Computed values

formula; space group; system; theory; remark; result
Ag3Au7; C2/m; Cd_Ag center (next to 2 Ag and 10 Au), 6.67% Cd; r2SCAN; -; "unit cell dimension a 14.87 Å; unit-cell parameter b 4.113 Å; unit-cell parameter c 5.811 Å; average bond length at the dopant site (12 nearest neighbors) 2.921 Å; ΔV/V (per-atom volumes) 0.228 %"
Cd8S5SeTe2; Pmm2; Cu_Cd center (site 1 of 6), 1 in 16; vdW-DF2; doubtful: it includes the strain energy of another functional's geometry; substitution energy 1.0 eV
NiPd2; I4/mmm; -; r2SCAN; -; net magnetic moment μ 0.5 μ_B/atom
Co3Sr2O5; Immm; -; r2SCAN; -; "electronic density of states near the Fermi level (within about 0.4 eV) 0.504 states/eV per atom; spin polarization P close to the Fermi level -81.15 %; highest spin moment of any atom 2.567 Bohr magnetons"
RuMgAs; P-62m; (10-10) surface plane, 17.3 Å film; PBEsol; -; work function 4.2 eV
Al3GaIn3N7; R3m; v_Al (q = 0) center (site 2 of 3), 42-atom cell, from the pure elements; BEEF-vdW; doubtful: it includes the strain energy of another functional's geometry; formation energy 7.7 eV
Pb4STe3; C2/m; (100) surface, 14.5 Å film; LDA; -; ionization potential (IP) 5.3 eV
Cu3Pt9B5; P-62m; v_Cu (q = 0) center, 34-atom cell, from the pure elements; r2SCAN; -; formation energy 0.4 eV
Au4Ni3La2; Fmmm; -; HSE06; -; calculated Eg 0.0 eV
Zn4Mg2Se4TeS; Cm; -; vdW-DF3-opt2; -; harmonic mean of the directional hole effective masses 0.324 m_0
ReCsF6; R-3; (11-20) surface plane, 8.0 Å film; HISS; -; EA 5.2 eV
cubic Sc2O3; -; H_O center, 1 in 24; HSE06; -; substitution energy 6.1 eV
NiPd5GeSi2; Amm2; (010) surface plane, 22.5 Å film; HSE03; -; calculated Eg 0.0 eV
Rh5Y2As2; P4/mmm; -; HSE06; -; electronic density of states near the Fermi level (within about 0.4 eV) 0.369 states/eV per atom
Ti2Ni9Sb; P4/mmm; neutral B interstitial, 48-atom cell; HISS; -; electronic density of states near the Fermi level (within about 0.4 eV) 0.309 states/eV per atom
ordered Sn0.5Ge0.0625Si0.4375; P-4; v_Sn (q = 0) center (site 1 of 4), 32-atom cell; HSE06; -; calculated energy gap between occupied and unoccupied states 0.000 eV
Ir2CaSrSi2; P4mm; v_Sr (q = 0) center, 24-atom cell, from the pure elements; PET-MAD-S 1.6 (machine-learned potential); -; formation energy 2.1 eV
BaSrSiO4; P21/m; neutral Sr interstitial, 56-atom cell, from the pure elements; PBEsol; -; formation energy 4.5 eV
hcp Co; P63/mmc; Ti substituting for Co, 1 in 36; PBEsol; doubtful; "electronic density of states near the Fermi level (within about 0.4 eV) 1.003 states/eV per atom; spin polarization P close to the Fermi level -44.31 %; total spin moment per cell 52.9 Bohr magnetons; highest spin moment of any atom 1.668 Bohr magnetons"
PaCl4; I41/amd; (001) surface plane, 7.5 Å film; HISS; -; ionization potential (IP) 7.3 eV
C3Sn3Si2; Cm; -; PBEsol; -; volume per atom 17 Å3/atom
TlLaSeTe; R3m; (11-20) surface plane, 11.2 Å film; HSE12s+SOC; -; ionization potential (IP) 4.5 eV
BiAlCdTe; R3m; -; HSE06; -; calculated Eg 0.5 eV
TiCo2Ni; P4/mmm; neutral Co vacancy, 32-atom cell, from the pure elements; BEEF-vdW; doubtful: it includes the strain energy of another functional's geometry; formation energy 1.8 eV